First-principles data

At the r²SCAN+rVV10 level, a rearranged form of fluorinated α-Al2O3(1-102), with terminal F and bridging F, after replacing 2.5 O per nm² by 2 F each (in-plane supercell area: 1.22 nm2) (remark: a rebuilt layer, which a real surface needn't reach) shows an average Bader charge, before surface modification, on surface Al atoms that receive 1 added F of 2.60 e, a q_Al from Bader analysis, averaged over surface Al with 1 bonded added F, after modification of 2.62 e, a mean interatomic distance prior to modification along the retained back-bonds to F and O neighbours, for surface Al later bound to 1 newly introduced F of 1.841 Å and a bond distance averaged over the intact back bonds from surface Al carrying 1 added F to its F and O neighbors, after modification of 1.880 Å.
According to r²SCAN+rVV10, pristine CoSi₂(111) slab with Si-Co-Si trilayer termination after N adsorption at 12.8 per nm² (in-plane supercell area: 1.10 nm2) (remark: a rebuilt layer, which a real surface needn't reach) has a Bader charge before modification (mean), lifted surface Si bonded to 2 added N of 0.57 e, an average Bader charge after modification on lifted surface Si bonded to 2 added N of 2.14 e, an average pre-modification Si–Co bond distance over the unbroken backbonds of lifted surface Si coordinated to 2 added N of 2.308 Å and an average length of the intact Si–Co back bonds after surface modification (lifted surface Si bonded to 2 added N) of 2.106 Å.
According to r²SCAN+rVV10, the clean TiO₂-terminated tetragonal SrTiO₃(001) surface after substitution of 7.4 O nm⁻² by 2 F each (in-plane supercell area: 1.21 nm2) (remark: a rebuilt layer, which a real surface needn't reach; the slab may be too thin) has a Bader charge before modification (mean), lifted surface Sr bonded to 5 added F of 1.62 e, an average Bader charge after modification on lifted surface Sr bonded to 5 added F of 1.75 e, an average pre-modification Sr–O bond distance over the unbroken backbonds of lifted surface Sr coordinated to 5 added F of 2.662 Å and an average length of the intact Sr–O back bonds after surface modification (lifted surface Sr bonded to 5 added F) of 3.142 Å.
At the r²SCAN+rVV10 level, Br/Rh(100) with 10.5 Br atoms nm⁻² adsorbed on the originally clean surface (in-plane supercell area: 1.15 nm2) (remark: a rebuilt layer, which a real surface needn't reach; its electronic state is in doubt; r2SCAN+rVV10's magnetism here may be an artefact) shows an average Bader charge, before surface modification, on surface Rh atoms that receive 2 added Br of -0.04 e, a q_Rh from Bader analysis, averaged over surface Rh with 2 bonded added Br, after modification of 0.13 e, an average initial length of the Rh–Rh back bonds left unbroken by the modification, for surface Rh atoms that bond to 2 added Br of 2.649 Å and a mean bond distance from surface Rh carrying 2 added Br to its back-bonded Rh neighbors, intact bonds, after modification of 2.665 Å.
At the r²SCAN+rVV10 level, 4H-SiC(000-1), with one H on each top C atom, after adsorbing 6.1 H per nm² (0.98 nm² cell) (remark: a rebuilt layer, which a real surface needn't reach; on the hexagonally stacked one of this polytype's two terraces) shows a Bader charge before modification (mean), lifted surface Si bonded to 3 added H of 2.91 e, an average Bader charge after modification on lifted surface Si bonded to 3 added H of 2.80 e, an average pre-modification Si–C bond distance over the unbroken backbonds of lifted surface Si coordinated to 3 added H of 1.873 Å and an average length of the intact Si–C back bonds after surface modification (lifted surface Si bonded to 3 added H) of 1.860 Å.
According to r²SCAN+rVV10, O/Ta(110) with 26.1 O atoms nm⁻² adsorbed on the originally clean surface (in-plane supercell area: 0.92 nm2) (remark: a rebuilt layer, which a real surface needn't reach) has a Bader charge before modification (mean), lifted surface Ta bonded to 5 added O of -0.12 e, an average Bader charge after modification on lifted surface Ta bonded to 5 added O of 2.89 e, a mean interatomic distance r(Ta–Ta) in the intact back bonds before the surface is modified, for a lifted surface Ta that goes on to bind 5 added O of 2.853 Å and an avg. d(Ta–Ta) of intact backbonds after modification (lifted surface Ta bound to 5 added O) of 3.163 Å.
At the r²SCAN+rVV10 level, restructured clean m-ZrO₂(001) after substituting 2 F for each of 8.4 O atoms per nm² (in-plane supercell area: 1.07 nm2) (remark: a rebuilt layer, which a real surface needn't reach) shows an average Bader charge, before surface modification, on surface Zr atoms that receive 4 added F of 2.61 e, a q_Zr from Bader analysis, averaged over surface Zr with 4 bonded added F, after modification of 2.78 e, a mean Zr–O back-bond length before modification, for back bonds that stay intact, surface Zr bonded to 4 of the added F of 2.177 Å and a mean Zr–O back-bond length after modification, intact back bonds of surface Zr bonded to 4 added F of 2.190 Å.
According to r²SCAN+rVV10, H-terminated Ge(100)-(2×1), one H per dimer atom, after substituting Br for 1.6 H per nm² (in-plane supercell area: 1.28 nm2) has an average Bader charge, before surface modification, on surface Ge atoms that receive 1 added Br of 0.31 e, a q_Ge from Bader analysis, averaged over surface Ge with 1 bonded added Br, after modification of 0.37 e, an average initial length of the Ge–Ge back bonds left unbroken by the modification, for surface Ge atoms that bond to 1 added Br of 2.463 Å and a mean bond distance from surface Ge carrying 1 added Br to its back-bonded Ge neighbors, intact bonds, after modification of 2.469 Å.
According to r²SCAN+rVV10, the pristine monoclinic WO₃(001) slab after adding 2.8 HBr per nm² as adsorbate (in-plane supercell area: 1.08 nm2) has an average Bader charge, before surface modification, on surface W atoms that receive 1 added Br of 3.12 e, a q_W from Bader analysis, averaged over surface W with 1 bonded added Br, after modification of 3.05 e, a mean W–O back-bond length before modification, for back bonds that stay intact, surface W bonded to 1 of the added Br of 1.903 Å and a mean W–O back-bond length after modification, intact back bonds of surface W bonded to 1 added Br of 1.900 Å.
At the r²SCAN+rVV10 level, Br/Ir(100) with 13.6 Br atoms nm⁻² adsorbed on the originally clean surface (in-plane supercell area: 1.18 nm2) (remark: a rebuilt layer, which a real surface needn't reach) shows an average Bader charge, before surface modification, on surface Ir atoms that receive 1 added Br of -0.06 e, a q_Ir from Bader analysis, averaged over surface Ir with 1 bonded added Br, after modification of 0.10 e, an average initial length of the Ir–Ir back bonds left unbroken by the modification, for surface Ir atoms that bond to 1 added Br of 2.670 Å and a mean bond distance from surface Ir carrying 1 added Br to its back-bonded Ir neighbors, intact bonds, after modification of 2.676 Å.
According to r²SCAN+rVV10, initially bare Cu2O(111), after adsorbing 4.8 HCl per nm² (1.24 nm² cell) (remark: a rebuilt layer, which a real surface needn't reach) has an average Bader charge, before surface modification, on surface O atoms that receive 1 added H of -1.08 e, a q_O from Bader analysis, averaged over surface O with 1 bonded added H, after modification of -1.21 e, a mean O–Cu back-bond length before modification, for back bonds that stay intact, surface O bonded to 1 of the added H of 1.800 Å and a mean O–Cu back-bond length after modification, intact back bonds of surface O bonded to 1 added H of 1.859 Å.
At the r²SCAN+rVV10 level, the clean rutile SnO₂(110) surface with 14.0 H nm⁻² adsorbed (in-plane supercell area: 1.29 nm2) (remark: a rebuilt layer, which a real surface needn't reach; electrons probably enter the slab's conduction band, so it's sensitive to the cell and method; sensitive to the slab's thickness) shows an average Bader charge, before surface modification, on surface O atoms that receive 1 added H of -1.24 e, a q_O from Bader analysis, averaged over surface O with 1 bonded added H, after modification of -1.29 e, a mean O–Sn back-bond length before modification, for back bonds that stay intact, surface O bonded to 1 of the added H of 2.015 Å and a mean O–Sn back-bond length after modification, intact back bonds of surface O bonded to 1 added H of 2.177 Å.